* tetragonal NdZn2Al2 [I4/mmm, no. 139]: linear response in r²SCAN electron-phonon coupling constant λ 0.26
* monoclinic LaBi2 [C2/m, no. 12]: linear response in PBEsol electron-phonon coupling constant λ 0.39
* tetragonal Ti4N5 [I4/m, no. 87], spin-orbit: if heavy: linear response in r²SCAN electron-phonon coupling constant λ 1.01
* Sc2H2S [P-3m1], spin-orbit: if heavy: linear response in r²SCAN electron-phonon coupling constant λ 0.15